Ni2AuZn [Cmmm]
functional: LDA+SOC
calculated electronic band gap: 0.00 eV

Cd7S3SeTe3 [R3m]
functional: PBEsol
lowest Γ-point phonon frequency excluding acoustic modes (imaginary reported as negative): 17.10 cm-1

Cd3HgS3Se [R3m]
functional: r2SCAN
remark: without LO-TO splitting
highest Γ-point phonon frequency: 275 cm-1

ScPd2Ag [P4/mmm]
functional: PET-OMat-S (machine-learned potential)
remark: without LO-TO splitting
highest Γ-point phonon frequency: 200 cm-1

TiNbN2 [I41/amd]
functional: LDA
remark: doubtful: it includes the strain energy of another functional's geometry
E_form: -1.80 eV atom⁻¹

EuIrGe2 [R-3m]
functional: HSE12s
remark: doubtful: it relaxed to a cell whose proportions differ from the given one's by over 8%
lowest Γ-point phonon frequency excluding acoustic modes (imaginary reported as negative): -56.45 cm-1

HgCd3S4 [P-4m2]
functional: PBEsol
mean atomic volume: 25.0 A^3/atom

ZnAlPS [R3m]
functional: mBJ
electron band mass: 0.41 m_e